PET-OMAD-S (machine-learned potential) gives NaCuSc2Te4 (P4/mmm) an E_f of -0.78 eV/atom.
optB86b-vdW gives LuPtBi (P-43m) (remark: doubtful: it includes the strain energy of another functional's geometry) an energy relative to the F-43m ordering of 225.4 meV/atom.
HSEsol gives PbCdI₄ (P3m1) (+2.4% biaxial strain parallel to (0001)) (remark: doubtful: the step to a band edge, which was taken from another method's bands, may not hold here) a computed energy gap of 2.78 eV.
PBEsol gives γ''-NbNi₃ (I4/mmm) a near-Fermi-level density of states (DOS, window half-width ≈ 0.2 eV) of 0.414 states/eV per atom, a mean magnitude of the group velocity on the Fermi surface of 4.064 10⁵ m/s, an unscreened plasma energy averaged over polarisation directions of 4.212 eV, a Drude plasma frequency for light polarized in the basal plane of 4.574 eV, a c-axis Drude plasma frequency of 3.374 eV and an orientation-averaged ρλ product of 13.21 10⁻¹⁶ Ω m².
SevenNet-0 (machine-learned potential) predicts that SrHfZn₂ (P4/mmm) (uniaxial strain ∥ [001]: +1%) has an energy relative to the unstrained structure of 0.266 meV/atom and a uniaxial tensile stress (negative in compression) of 0.372 GPa.
optB88-vdW predicts that SrLaFe₂O₆ (P4/mmm) (uniaxial strain ∥ [001]: +2%) has a computed energy gap of 0.00 eV.
MACE-MPA-0 (machine-learned potential) predicts that RuCoSi₂ (P4/mmm) has a cell volume per atom of 11.6 Å³ per atom.
r2SCAN predicts that a 2D slab of WPI (in-plane strain: +1.5%, biaxial) (remark: without LO-TO splitting) has a highest Γ-point phonon frequency of 312 cm-1.
HSE06@PBE gives InGa2AlS6 (R3) a computed energy gap of 2.15 eV.
PBEsol gives ZnMnTe₂ (Cm) (in the CdMnTe₂ lattice) a largest local magnetic moment (spin contribution) of 4.074 μB.
Experimentally, unstrained Zn0.5Mg0.5Ga2O4 (alloy, spinel, Fd-3m) has a band gap of 4.75 eV (single crystal). PBE0@PBE gives MgZnGa₄O₈ (F-43m) (in the MgZnIn₄O₈ lattice) a computed Eg (direct) of 3.747 eV.
r2SCAN predicts that YSc₄N₅ (R-3m) has a hole effective mass mh* harmonically averaged over directions of 0.355 mₑ.
PBE predicts that Rb₂WCl₆ (Fm-3m) (external pressure of 2 GPa) has a near-Fermi-level density of states (DOS, window half-width ≈ 0.2 eV) of 1.159 states/eV per atom.
PBE predicts that NaCuO₂ (Cmc2₁) has an E_f of -0.91 eV/atom.
PBEsol gives LiAu₇O₄ (C2/m) a theoretical density of 12.18 g/cc, an average nearest-neighbor distance ⟨dNN⟩ of 1.973 Å, a unit-cell parameter a of 6.426 Å, a cell parameter along the b axis of 6.624 Å, a c-axis lattice parameter of 9.292 Å and a lattice parameter β (conventional cell) of 92.28 degrees.
RPBE predicts that PtIn₄ (Im-3m) has a cell volume per atom of 27.1 Å³ per atom.
PBEsol predicts that NaAgSc₂S₄ (C2/m) (external pressure of 1 GPa) has a unit-cell parameter a of 14.40 Å, a cell parameter along the b axis of 3.660 Å, a c-axis lattice parameter of 6.327 Å, a theoretical density of 3.869 g/cc and an average nearest-neighbor distance ⟨dNN⟩ of 2.589 Å.
SevenNet-l3i5 (machine-learned potential) predicts that Ge₂Sb₂Te₅ (Cm) (+1% biaxial strain parallel to (001)) has an energy relative to the unstrained structure of 1.380 meV/atom and a mean in-plane normal stress in the tension-positive convention of 0.676 GPa.
GW (G0W0 from PBE) predicts that BaCaTi₂O₆ (I4mm) has a computed energy gap of 3.81 eV.
Experimentally, unstrained KMgF3 (Pm-3m) has a static permittivity of 5.98. PBE gives cubic perovskite KMgF₃ (Pm-3m) (-1% biaxial strain parallel to (110)) a static dielectric constant ε0 of 6.7.
PBEsol predicts that Pb₃Se₂Te (P-3m1) (+1.5% biaxial strain parallel to (0001)) has a lowest Γ-point phonon frequency excluding acoustic modes (imaginary reported as negative) of 34.57 cm-1.
PBE+D3(BJ) predicts that GeSi₃O₈ (C2) (+1% biaxial strain parallel to (001)) has a hole effective mass mh* harmonically averaged over directions of 2.463 mₑ.
PBEsol gives Na3BrI2 (P4/mmm) a hole effective mass mh* harmonically averaged over directions of 0.682 mₑ.
PET-OMat-S (machine-learned potential) gives a 2D slab of ZrSSe (in-plane strain: +2%, biaxial) (remark: without LO-TO splitting) a highest Γ-point phonon frequency of 297 cm-1.